{"compound": "Co2Mn3(01-18) surface", "space_group": "R-3m, no. 166", "method": "r2SCAN meta-GGA", "workfunction [eV]": 4.2}
{"compound": "NbSbSi(001) surface", "space_group": "P4/nmm, no. 129", "method": "DFT (PBEsol)", "workfunction [eV]": 4.7}
{"compound": "Al3CoZr2(12-32) surface", "space_group": "R-3m, no. 166", "method": "r2SCAN meta-GGA", "workfunction [eV]": 4.0}
{"compound": "NiAs-type CoSb(10-12) surface", "method": "r2SCAN+rVV10", "workfunction [eV]": 4.7}
{"compound": "Fe17Ni12(110) surface", "space_group": "I-43m, no. 217", "method": "r2SCAN meta-GGA", "workfunction [eV]": 4.4}
{"compound": "Ga4Rh2Sc5(021) surface", "space_group": "Pbam, no. 55", "method": "r2SCAN meta-GGA", "workfunction [eV]": 3.5}
{"compound": "Ta2NiSe4", "space_group": "P-3m1", "system": "(0001) surface", "method": "r2SCAN+rVV10", "workfunction [eV]": 5.4}
{"compound": "Hf5CSb3", "space_group": "P63/mcm", "system": "(10-10) surface", "method": "r2SCAN meta-GGA", "workfunction [eV]": 4.1}
{"compound": "Ti2Zn3(121) surface", "space_group": "P4/m, no. 83", "method": "r2SCAN meta-GGA", "workfunction [eV]": 4.2}
{"compound": "CaCuIr(001) surface", "space_group": "Imma, no. 74", "method": "r2SCAN meta-GGA", "workfunction [eV]": 3.2}
{"compound": "Co3Ir5(20-1) surface", "space_group": "C2/c, no. 15", "method": "r2SCAN meta-GGA", "workfunction [eV]": 5.2}
{"compound": "GaTi2W(331) surface", "space_group": "Fm-3m, no. 225", "method": "r2SCAN meta-GGA", "workfunction [eV]": 4.3}
{"compound": "CdSn2Tb(211) surface", "space_group": "P4/mmm, no. 123", "method": "r2SCAN meta-GGA", "workfunction [eV]": 3.8}
{"compound": "BHfRh3(210) surface", "space_group": "Pm-3m, no. 221", "method": "r2SCAN meta-GGA", "workfunction [eV]": 4.1}
{"compound": "ZrMn6Sn6", "space_group": "P6/mmm", "system": "(10-11) surface", "method": "RPBE", "workfunction [eV]": 4.2}
{"compound": "Hf5NiSn3(11-22) surface", "space_group": "P63/mcm, no. 193", "system": "spin polarization neglected", "method": "DFT (PBEsol)", "workfunction [eV]": 4.0}
{"compound": "Al5IrSc(101) surface", "space_group": "P4/mmm, no. 123", "method": "r2SCAN meta-GGA", "workfunction [eV]": 3.8}
{"compound": "ScPdZn", "space_group": "P-62m", "system": "(30-32) surface", "method": "r2SCAN meta-GGA", "workfunction [eV]": 3.7}
{"compound": "Dy5Zn3(114) surface", "space_group": "I4/mcm, no. 140", "method": "r2SCAN meta-GGA", "workfunction [eV]": 3.3}
{"compound": "AlC3Ta4(10-12) surface", "space_group": "P63/mmc, no. 194", "method": "DFT (PBEsol)", "workfunction [eV]": 3.9}
{"compound": "Ru2YZr(103) surface", "space_group": "P4/mmm, no. 123", "method": "DFT (PBEsol)", "workfunction [eV]": 3.5}
{"compound": "CuGeSi2Sr2(012) surface", "space_group": "Fmmm, no. 69", "method": "DFT (PBEsol)", "workfunction [eV]": 3.4}
{"compound": "A15 Nb3Te(211) surface", "method": "r2SCAN+rVV10", "workfunction [eV]": 3.8}
{"compound": "CoMgSi2(110) surface", "space_group": "Cmcm, no. 63", "system": "spin polarization neglected", "method": "r2SCAN meta-GGA", "workfunction [eV]": 3.9}